Simulation summary

AlH(N(CH$_3$)$_3$) on Mo(110) was studied in rev-vdW-DF2, where its net Bader charge on the adsorbate equals 0.46 e, its work function change on adsorption (one adsorbate per 1.12 nm²) equals -1.84 eV and its highest harmonic wavenumber of the adsorbate equals 3042 cm-1. cyclo-CCCHCHCHCH adsorbed on Ru(10$\bar{1}$1) was studied in rev-vdW-DF2, where its net Bader charge on the adsorbate equals -0.76 e, its work function change on adsorption (one adsorbate per 0.93 nm²) equals -0.63 eV and its highest harmonic wavenumber of the adsorbate equals 3071 cm-1. a single Ir adatom on Ir(111) with O preadsorbed at 9.7 × 10¹⁴ atoms/cm² (1.03 nm² cell) was studied in rev-vdW-DF2 (remark: the layer rearranges into a higher form than its reference, and a lower one may exist; the search may have missed a lower arrangement of the layer), where its net Bader charge on the adsorbate equals 0.88 e, its work function change on adsorption equals -0.31 eV and its highest harmonic wavenumber of the adsorbate equals 249 cm-1. Within r2SCAN+rVV10, H2Se adsorbed on α-cristobalite SiO2(101) with 4.9 single silanols per nm² (coverage 0.61 per nm², intact) is found to have a net Bader charge on the adsorbate of 0.05 e and a vacuum level shift on adsorption of -0.02 eV.